* the reaction RuO3* → RuO2* + O* on Ru(0001) precovered with 5.9 I per nm², 1.02 nm² cell: RPBE//rev-vdW-DF2 (remark: this method puts whole depositions too far uphill) reaction energy relative to isolated adsorbed species, without coadsorbate interactions -0.94 eV
* CHCHCHCHCHCC* dissociation to CCHCHCHCHCC* + H* at the (110) surface of molybdenum: rev-vdW-DF2 (remark: not checked against measurements) reaction energy relative to isolated adsorbed species, without coadsorbate interactions -0.34 eV